gas-phase dissociative ionization e⁻ + LaCl3(OMe2) → LaCl3 + Me2O⁺ + 2 e⁻ by CCSD(T)//ωB97X-D3(BJ) (remark: not checked against measurements) → thermochemical threshold energy at 0 K 11.17 eV
the gas-phase dissociative ionization e⁻ + W(CO)4(NCMe) → W(CO)4⁺ + MeCN + 2 e⁻, NCMe: acetonitrile by r²SCAN-D4//ωB97X-D3(BJ) (remark: not checked against measurements) → thermochemical threshold energy at 0 K 10.08 eV
gas-phase ion-pair formation e⁻ + La(SiMe3)Cl2 → LaCl2⁻ + SiMe3⁺ + e⁻ by r²SCAN-D4//ωB97X-D3(BJ) (remark: not checked against measurements) → thermochemical threshold energy at 0 K 7.24 eV
gas-phase ion-pair formation e⁻ + CrO2(OiPr)2 → CrO(OiPr)2⁺ + O⁻ + e⁻ by B2GP-PLYP-D3(BJ)//ωB97X-D3(BJ) (remark: not checked against measurements; the double hybrid and the other functionals disagree; spin-contaminated) → thermochemical threshold energy at 0 K 13.07 eV
the gas-phase dissociative electron attachment e⁻ + TeMe(NEt2) → Te(NEt2)⁻ + CH3 by r²SCAN-D4//ωB97X-D3(BJ) (remark: not checked against measurements) → thermochemical threshold energy at 0 K 0.23 eV
gas-phase dissociative electron attachment e⁻ + BMe2Ph → BMe2 + Ph⁻ by ωB97M-V//ωB97X-D3(BJ) (remark: not checked against measurements) → thermochemical threshold energy at 0 K 3.92 eV
the gas-phase ion-pair formation e⁻ + HfF(NMe2) → HfF⁻ + NMe2⁺ (rearranged) + e⁻ by B2GP-PLYP-D3(BJ)//ωB97X-D3(BJ) (remark: not checked against measurements) → thermochemical threshold energy at 0 K 9.72 eV
gas-phase dissociative electron attachment e⁻ + GaCl2(NEtMe) → GaCl(NEtMe)⁻ + Cl by CCSD(T)//ωB97X-D3(BJ) (remark: not checked against measurements) → thermochemical threshold energy at 0 K 2.01 eV
the gas-phase ion-pair formation e⁻ + MoO2Cl(NMe2) → MoO2Cl⁻ + NMe2⁺ (rearranged) + e⁻ by CCSD(T)//ωB97X-D3(BJ) (remark: not checked against measurements; some of this molecule's thresholds have a large triples correction; a ground state's spin is unsure) → thermochemical threshold energy at 0 K 7.10 eV
gas-phase dissociative ionization e⁻ + CoCp(py) → Co(py)⁺ + Cp + 2 e⁻, py: pyridine by PBE0-D3(BJ)//ωB97X-D3(BJ) (remark: not checked against measurements) → thermochemical threshold energy at 0 K 9.05 eV
dissociative ionization of gas-phase NbF3Cl2 by electron impact to give NbF2Cl2⁺ + F + 2e⁻ by CCSD(T)//ωB97X-D3(BJ) (remark: not checked against measurements) → thermochemical threshold energy at 0 K 12.92 eV
gas-phase dissociative electron attachment e⁻ + PH(NEt2)2 → PH(NEt2)⁻ + NEt2 by PBE0-D3(BJ)//ωB97X-D3(BJ) (remark: not checked against measurements) → thermochemical threshold energy at 0 K 2.00 eV